{"compound": "demicheleite-(Cl) (bismuth thiochloride)", "system": "neutral S self-interstitial (S_i), 24-atom supercell, elemental reference states", "method": "TPSS", "remark": "doubtful: it includes the strain energy of another functional's geometry", "defect formation energy [eV]": 1.86}
{"compound": "Al2GaInN4", "space_group": "P-42m", "system": "neutral In vacancy defect (Vac_In), 64-atom supercell, elemental reference states", "method": "PET-OMat-S+D3(BJ) (machine-learned potential)", "defect formation energy [eV]": 6.02}
{"compound": "NbSe4W", "space_group": "P-6m2", "system": "neutral Se self-interstitial (Se_i), 54-atom supercell, elemental reference states", "method": "r2SCAN+D3(BJ)", "defect formation energy [eV]": 2.22}
{"compound": "ordered Ge0.5Si2.5N4", "space_group": "R-3m", "system": "neutral N vacancy defect (Vac_N) (next to 4 Si), 28-atom supercell, elemental reference states", "method": "DFT (PBEsol)", "defect formation energy [eV]": 5.21}
{"compound": "antifluorite dipotassium monosulfide", "system": "neutral K vacancy defect (Vac_K), potassium-rich, 24 atoms/cell", "method": "MACE-MPA-0 (machine-learned potential)", "defect formation energy [eV]": 1.53}
{"compound": "LiPdPt6", "space_group": "P4/mmm", "system": "neutral B interstitial (B_i), 32-atom supercell, elemental reference states", "method": "RPBE", "remark": "doubtful: it includes the strain energy of another functional's geometry", "defect formation energy [eV]": -0.36}
{"compound": "orthorhombic BaCl2", "space_group": "Pnma", "system": "neutral Ba vacancy, 24-atom cell, Cl-rich", "method": "DFT (PBEsol)", "defect formation energy [eV]": 0.89}
{"compound": "H4LaSc", "space_group": "R-3m", "system": "neutral Sc vacancy defect (Vac_Sc), 24-atom supercell, elemental reference states", "method": "DFT (PBE)", "defect formation energy [eV]": 3.31}
{"compound": "graphite (C)", "space_group": "P63/mmc", "system": "neutral O interstitial, 36-atom cell, from the pure elements", "method": "rev-vdW-DF2", "defect formation energy [eV]": 2.27}
{"compound": "GeSi4C4Sn", "space_group": "P3m1", "system": "neutral Si vacancy (site 3 of 4), 30-atom cell, from the pure elements", "method": "PET-OMat-S (machine-learned potential)", "defect formation energy [eV]": 5.94}
{"compound": "rock salt stannous telluride", "space_group": "Fm-3m", "system": "neutral Te vacancy defect (Vac_Te), tin-rich, 32 atoms/cell", "method": "DFT (PBEsol)", "remark": "doubtful", "defect formation energy [eV]": 1.40}
{"compound": "ordered PbCl0.5I1.5", "space_group": "P3m1", "system": "neutral I vacancy defect (Vac_I) (site 4 of 6), 36-atom supercell, elemental reference states", "method": "DFT-LDA", "remark": "doubtful: it includes the strain energy of another functional's geometry", "defect formation energy [eV]": 2.83}
{"compound": "ZnO", "space_group": "F-43m", "system": "neutral O vacancy, 32-atom cell, O-rich", "method": "MACE-MPA-0+D3(BJ) (machine-learned potential)", "defect formation energy [eV]": 4.28}
{"compound": "MoSe3TaTe", "space_group": "P3m1", "system": "neutral Te antisite on the Se site (Te_Se) (site 3 of 3), 24-atom supercell, elemental reference states", "method": "DFT-LDA", "remark": "doubtful: it includes the strain energy of another functional's geometry", "defect formation energy [eV]": 0.48}
{"compound": "KLaFeTaO6", "space_group": "P4mm", "system": "neutral O vacancy (site 4 of 4), 30-atom cell, from the pure elements", "method": "r2SCAN meta-GGA", "remark": "not the ground state; doubtful: it includes the strain energy of another functional's geometry", "defect formation energy [eV]": 4.18}
{"compound": "Al8LaY3", "space_group": "P-4m2", "system": "neutral Y vacancy defect (Vac_Y) (next to 12 Al and 4 Y), 24-atom supercell, elemental reference states", "method": "DFT (PBEsol)", "remark": "doubtful: it includes the strain energy of another functional's geometry", "defect formation energy [eV]": 2.52}
{"compound": "C2HfTa", "space_group": "R-3m", "system": "neutral H interstitial (H_i), 28-atom supercell, elemental reference states", "method": "MACE-MPA-0 (machine-learned potential)", "defect formation energy [eV]": 1.19}
{"compound": "Mg2Zn4Se3Te3", "space_group": "P3m1", "system": "neutral Mg vacancy (next to 3 Se and 1 Te), 36-atom cell, from the pure elements", "method": "SevenNet-l3i5 (machine-learned potential)", "defect formation energy [eV]": 3.71}
{"compound": "rutile NiF2", "space_group": "P42/mnm", "system": "neutral Ni vacancy, 24-atom cell, F-rich", "method": "SCAN", "remark": "doubtful: it includes the strain energy of another functional's geometry", "defect formation energy [eV]": -1.03}
{"compound": "CInMgZr", "space_group": "P-6m2", "system": "neutral Zr vacancy defect (Vac_Zr), 32-atom supercell, elemental reference states", "method": "r2SCAN meta-GGA", "defect formation energy [eV]": 5.72}
{"compound": "Al2Ga2InN5", "space_group": "Cm", "system": "neutral N vacancy defect (Vac_N) (next to 4 Al), 30-atom supercell, elemental reference states", "method": "PET-OMat-S (machine-learned potential)", "defect formation energy [eV]": 4.41}
{"compound": "gallium mononitride", "system": "neutral H interstitial (H_i), gallium-rich, 36 atoms/cell", "method": "DFT-LDA", "defect formation energy [eV]": 2.62}
{"compound": "Al2CoCu", "space_group": "P4/mmm", "system": "neutral Cu antisite on the Al site (Cu_Al), 32-atom supercell, elemental reference states", "method": "DFT-LDA", "defect formation energy [eV]": 0.95}
{"compound": "C2NbSi", "space_group": "R3m", "system": "neutral C vacancy defect (Vac_C) (next to 1 Nb and 3 Si), 28-atom supercell, elemental reference states", "method": "DFT (PBEsol)", "defect formation energy [eV]": 1.40}